Computed values

1. TlCrVCl6 (C2/m, monoclinic): r2SCAN+U ferromagnetic stabilization energy relative to the lowest competing magnetic order -58 meV per magnetic atom
2. Li4Mn2As3 (Imm2, orthorhombic): r2SCAN meta-GGA ferromagnetic stabilization energy relative to the lowest competing magnetic order 30 meV per magnetic atom
3. CsTcCl6 (R-3): r2SCAN+rVV10 ferromagnetic stabilization energy relative to the lowest competing magnetic order 33 meV per magnetic atom
4. VReCl6 (R3, rhombohedral): r2SCAN+rVV10 ferromagnetic stabilization energy relative to the lowest competing magnetic order -123 meV per magnetic atom
5. GdAu (Cmcm, orthorhombic): r2SCAN meta-GGA ferromagnetic stabilization energy relative to the lowest competing magnetic order -21.7 meV per magnetic atom
6. Cs3CuF6 (Fm-3m, cubic): DFT (PBE) ferromagnetic stabilization energy relative to the lowest competing magnetic order -6 meV per magnetic atom
7. MnSiF6 (P312): r2SCAN+U ferromagnetic stabilization energy relative to the lowest competing magnetic order -1 meV per magnetic atom
8. CsMnO2 (I-42d): r2SCAN meta-GGA ferromagnetic stabilization energy relative to the lowest competing magnetic order 44 meV per magnetic atom
9. PdRuF6 (R-3): r2SCAN meta-GGA ferromagnetic stabilization energy relative to the lowest competing magnetic order -32 meV per magnetic atom
10. Ti2O2(BO3) (C2/c): DFT (PBE) ferromagnetic stabilization energy relative to the lowest competing magnetic order 4 meV per magnetic atom
11. Dy2CoCrO6 (P21/c, monoclinic): r2SCAN meta-GGA (remark: 4f moments left out) ferromagnetic stabilization energy relative to the lowest competing magnetic order -37 meV per magnetic atom
12. Li2MnO2 (I212121, orthorhombic): r2SCAN meta-GGA ferromagnetic stabilization energy relative to the lowest competing magnetic order -277 meV per magnetic atom